DFT results

| compound | space group | case | method | remark | result |
|---|---|---|---|---|---|
| MgNi4O8 | R-3m | S substituting for O (3-fold site), 1 in 16 | ωB97X | not the ground state | theoretical largest eigenvalue gap in the neighborhood of the Fermi level 6.616 eV; theoretical gap between the highest occupied and lowest unoccupied levels 6.616 eV; net spin magnetic moment per cell 4 Bohr magnetons; maximum spin magnetic moment on a single atom 1.717 Bohr magnetons |
| Zr₂Ni₂In (110) surface | Cmmm | 3.8 Å film | r2SCAN meta-GGA | - | workfunction 3.60 eV |
| BaCa₃Ir | R3̄m | Sr at the Ba position, 1 in 7 | HSE06 hybrid DFT | doubtful: it includes the strain energy of another functional's geometry | ΔE_sub 0.02 eV |
| ScV2 | I4/mmm | - | r2SCAN meta-GGA | - | a 3.210 Å; unit-cell edge length c 9.784 Å; mass density 4.838 g/cm3; ⟨d_NN⟩ 2.614 Å; minimum interatomic distance 2.460 Å |
| AlSnS2 | R-3m | - | DFT (PBEsol) | - | compression modulus 70 GPa |
| Mg₆YSc₃Co₄ | Cm | - | r2SCAN+rVV10 | - | theoretical band gap 0.00 eV |
| FePt2 | I4/mmm | (001) surface, 11.3 Å film | PBEsol+SOC | - | workfunction 5.25 eV |
| ZrNbAlC (112̄0) surface | P6̄m2 | 7.9 Å film | SOGGA | - | workfunction 3.23 eV |
| Sc₄Hf₃TaN₈ | R3̄m | Zr at the Hf position, 1 in 6 | r2SCAN meta-GGA | - | D(E) averaged from about 0.4 eV below to about 0.4 eV above E_F 0.253 states/eV per atom |
| ZrRu₂Sn | P4/mmm | neutral Ru-site vacancy, 32-atom cell | HSE06 hybrid DFT | - | theoretical gap between the highest occupied and lowest unoccupied levels 0.000 eV |
| Zr₂TaSi₂ | P4/mbm | - | MS-B86bl | - | D(E) averaged from about 0.4 eV below to about 0.4 eV above E_F 0.459 states/eV per atom |
| CsCu₄Se₃ | P4/mmm | neutral Se-site vacancy (8-fold site), 32-atom cell, from the pure elements | DFT-LDA | doubtful: it includes the strain energy of another functional's geometry | energy of formation 1.60 eV |
| Cs₂WO₂F₄ (010) surface | C2/m | 6.1 Å film | r2SCAN meta-GGA | - | E_surf 0.23 J/m^2 |
| In₅AsSb₄ (112̄0) surface | R3̄m | 4.2 Å film | r2SCAN meta-GGA | - | workfunction 4.60 eV |
| CaV₂O₆ | C2/m | Cr at the vanadium position, 1 in 6 | GW (G0W0@r2SCAN) | doubtful | theoretical largest eigenvalue gap in the neighborhood of the Fermi level 3.028 eV |
| Mg₂CuGaS₄ | I4̄2m | P at the S position, 1 in 16 | r2SCAN+D3(BJ)-ATM | doubtful: it includes the strain energy of another functional's geometry | ΔE_sub 2.62 eV |